When the Sc_Ga-Fe_Ga associate in wurtzite gallium nitride (space group P63mc) (defect charge 0, electron spin 5/2, point symmetry ~C1) is calculated with DFT-HSE06, the sum of Fe atomic spin populations is 4.12 electrons, the sum of Ga atomic spin populations is 0.10 electrons, the sum of N atomic spin populations is 0.75 electrons and the sum of Sc atomic spin populations is 0.02 electrons.